Calculated properties

| Compound | Symmetry | System | Theory | Mean density of states in a window of roughly ±0.2 eV centred on EF [states/eV per atom] | Strain energy per atom [meV atom⁻¹] | Longitudinal stress in uniaxial tension (+) or compression (−) [GPa] |
|---|---|---|---|---|---|---|
| TiWAl | Fmm2, orthorhombic | -2.4% strain applied along the [010] axis | PW91 | 0.853 | 6.829 | -5.455 |